Calculated properties

r2SCAN gives NSnY2 (P6_3/mmc) a volume of 20.8 Å³/atom. HSE06+D3(BJ) gives Nb10OSe3 (Amm2) a volume of 16.3 Å³/atom. r2SCAN gives Al6IrRh (C2/m) a volume of 15.2 Å³/atom. HSE12s gives CaNb2Ru3 (P4/mmm) a volume of 17.1 Å³/atom. HSE06 predicts that ZnCdSb2Te4Cl2 (C2/m) has a volume of 31.1 Å³/atom. rev-vdW-DF2 gives As2Bi4Po6Se3 (C2/m) a volume of 32.5 Å³/atom. r2SCAN predicts that Pt4Rh (I4/m) has a volume of 15.0 Å³/atom. GAM predicts that O6Pb2SnTi (P4/mmm) has a volume of 13.5 Å³/atom.